Computed values

compound & space group & system & method & remark & heat of formation [eV atom⁻¹] \\
\hline
TiNbWAl & F-43m & - & PET-OMat-S (machine-learned potential) & - & -0.17 \\
monoclinic Zr$_{2}$VCoCu$_{2}$ & C2/m & - & AM05 & - & -0.13 \\
tetragonal Co$_{4}$Pt$_{4}$Ni & I4/mmm & - & HSE06 & doubtful: it includes the strain energy of another functional's geometry & -0.21 \\
rhombohedral Sc$_{2}$Au$_{4}$ZnGa & R-3m & - & PET-OMAD-S (machine-learned potential) & - & -0.64 \\
tetragonal Fr$_{2}$RbNbTe$_{4}$ & I-42m & - & PBEsol & - & -0.71 \\
rhombohedral Y$_{2}$Ni$_{7}$ & R-3m & - & PBEsol & - & -0.38 \\
Ti2Ni3 & Cmcm & - & LDA & doubtful: it includes the strain energy of another functional's geometry & -0.44 \\
monoclinic La$_{3}$Ag$_{2}$Ga$_{4}$ & C2/m & - & PET-OMat-S (machine-learned potential) & - & -0.56 \\
monoclinic Ga$_{6}$Se$_{5}$S & Cm & isolated sheet, 1-layer slab & r2SCAN+D3(BJ) & - & -0.65 \\
Cs2PbSn2Te4 & C2/m & - & PBEsol & - & -0.58 \\
monoclinic Ga$_{6}$PSb$_{4}$As & C2 & - & PET-OMat-S (machine-learned potential) & - & -0.19 \\
rhombohedral Sc$_{4}$Au$_{2}$AgGa & R-3m & - & HSE06 & doubtful: it includes the strain energy of another functional's geometry & -0.68 \\
Ti2Si & I4/mcm & - & optB88-vdW & doubtful: it includes the strain energy of another functional's geometry & -0.62 \\
tetragonal W$_{2}$Rh$_{3}$Zn & P4/mmm & - & PBEsol & - & -0.29 \\
tetragonal CaCu$_{4}$Zn$_{2}$ & I4/mmm & - & PET-OMat-S (machine-learned potential) & - & -0.15 \\
orthorhombic SnPtO$_{4}$ & Cmmm & - & rSCAN & doubtful: it includes the strain energy of another functional's geometry & -1.28 \\
tetragonal HfGeS & P4/nmm & - & SCAN+rVV10 & doubtful: it includes the strain energy of another functional's geometry & -1.24 \\
monoclinic WSeTe & C2/m & isolated sheet, 1-layer slab & HSE06+D3(BJ) & doubtful: it includes the strain energy of another functional's geometry & -0.17 \\
trigonal SrCaAu$_{2}$Ga$_{2}$ & P-3m1 & - & r2SCAN+SOC & doubtful: it includes the strain energy of another functional's geometry & -0.75 \\
monoclinic RuBiSb & P2$_{1}$/c & - & PBEsol & - & -0.08 \\
hexagonal YNi$_{2}$Ge & P6$_{3}$/mmc & - & HSE06 & doubtful: it includes the strain energy of another functional's geometry & -0.66 \\
CaRuNiGa2 & I-4m2 & - & r²SCAN & - & -0.44 \\
monoclinic CsRb$_{2}$Cr$_{3}$Se$_{6}$ & Cm & - & r²SCAN & - & -1.08 \\
tetragonal Zr$_{2}$TaFe & P4mm & - & PET-OMat-S (machine-learned potential) & - & -0.04 \\
tetragonal Ru$_{5}$Co$_{4}$Ni & P4/m & - & BLYP & doubtful: it includes the strain energy of another functional's geometry & 0.24 \\
hexagonal Pd$_{2}$Sn$_{3}$ & P6$_{3}$/mmc & - & HSE06 & doubtful: it includes the strain energy of another functional's geometry & -0.53 \\
monoclinic CoCu$_{3}$Ni & Cm & - & PET-OMat-S (machine-learned potential) & - & 0.10 \\
TiRu3P2 & Pmc21 & - & rMS-RPBEl & doubtful: it includes the strain energy of another functional's geometry & -0.77 \\
orthorhombic CdHg$_{2}$S$_{3}$ & Cmc2$_{1}$ & - & LAK & doubtful: it includes the strain energy of another functional's geometry & -0.34 \\
monoclinic RuAsTe & P2$_{1}$/c & - & r²SCAN & - & -0.48 \\
Mg3La4Y & P4/mmm & - & PBEsol & - & -0.05 \\
Ca3La6B2CSn3 & C2/m & - & r²SCAN & - & -0.47 \\